| Compound | Space group | System | Functional | Result |
|---|---|---|---|---|
| Ti3PtN | R-3c | - | r2SCAN | total magnetic moment per atom 0.0 μ_B/atom |
| La2N2S | C2/m | temperature: 300 | r2SCAN | lattice thermal conductivity κL in the c direction at 300 K from the phonon BTE with the r2SCAN functional 5.72 W/(m K) |